Computed values

LDA predicts that TaNb3O8 (C2/m) (P = 5 GPa) has a mean density of states in a window of roughly ±0.4 eV centred on EF of 0.441 states/eV per atom.